Calculations on GdCoGa2 [Cmcm] with DFT (r2SCAN) yield a density ρ of 8.49 g/cc, a decomposition energy ΔE$_d$ (compound minus competing phases) of 87 meV/atom, a cohesive energy (E$_{coh}$) of 4.08 eV atom⁻¹ and an electronic DOS g(E$_F$) of 0.66 per eV per atom.
Calculations on Cd$_3$Zn$_8$SnTe$_{12}$ (cadmium zinc tin telluride) [P1] with HSEsol yield a mean atomic volume of 30.2 Å³ per atom.
Calculations on rock salt indium monotelluride with r²SCAN+rVV10 yield a density ρ of 6.79 g/cc, a decomposition energy ΔE$_d$ (compound minus competing phases) of 48 meV/atom, a cohesive energy (E$_{coh}$) of 2.97 eV atom⁻¹ and an electronic DOS g(E$_F$) of 0.45 per eV per atom. Experimentally, InTe (tetragonal, I4/mcm) has a density of 6.29 g/cm³.
With DFT (r2SCAN), we obtain for Ti$_{15}$IrS$_{32}$ (titanium iridium sulfide) [R3m] a net spin moment of 0.00 μB per atom.
Calculations on C$_6$H$_6$ON$_2$S$_2$ [P2$_1$] with r²SCAN+rVV10 yield a formation energy from the elements of -0.07 eV atom⁻¹.
Calculations on Tc$_3$Zr$_3$SiP$_2$ [P$\bar{6}$2m] with DFT (r2SCAN) yield an incompressibility of 213 GPa.
Calculations on a neutral O vacancy in Sr4Ti4O11 [Amm2] with DFT (r2SCAN) yield a change in total cell magnetization due to one vacancy of -1.68 Bohr magnetons.
Calculations on a (111)-oriented double perovskite calcium orthotellurate surface with DFT (r2SCAN) yield a surface formation energy of 1.41 J/m^2.
With DFT (r2SCAN), we obtain for the Ag-Zn compound Ag$_{13}$Zn$_2$ [P$\bar{1}$] a mean atomic volume of 17.2 Å³ per atom.
Calculations on Ca$_6$Al$_2$O (calcium aluminum oxide) [C2/m] with DFT (r2SCAN) (remark: the magnetic order is undecided) yield a maximum local magnetic moment of 0.03 Bohr magnetons, a magnetic polarization J of 0.05 T and an abs((N_↑ − N_↓)/(N_↑ + N_↓)) at E$_F$ of 2 %.
With DFT (r2SCAN), we obtain for Ba4Sr2Y3Sb3O18 [P1] a density ρ of 6.19 g/cc, a decomposition energy ΔE$_d$ (compound minus competing phases) of 12 meV/atom and a cohesive energy (E$_{coh}$) of 5.70 eV atom⁻¹.
Calculations on rock-salt SnTe [Fm-3m] with r²SCAN+rVV10 yield a net spin moment of 0.00 μB per atom.
Calculations on AgZn$_3$GaS$_5$ (silver zinc gallium sulfide) [P1] with GLLB-SC yield a calculated GLLB-SC direct–fundamental gap difference of 0.00 eV.
Calculations on the (101) surface of ZrMnSi [Pnma] (slab: large) with DFT (r2SCAN) yield a N adsorption energy (r2SCAN) of -2.53 eV, an O adsorption energy (r2SCAN) of -3.08 eV and an E$_{ads}$(N) − E$_{ads}$(O) (r2SCAN) of 0.547 eV.
With DFT (r2SCAN), we obtain for Y6BiO12 [R-3] a net spin moment of 0.05 μB per atom.
With DFT (r2SCAN), we obtain for Ni$_{12}$CuGe$_3$ (nickel copper germanide) [P4/mmm] a lowest energy change on exchanging the positions of two dissimilar atoms of -0.03 eV.